When YAlTa2O8 [P2] is calculated with DFT (r2SCAN), the mean distance between the aluminum site and the 8 closest atoms is 2.289 Å.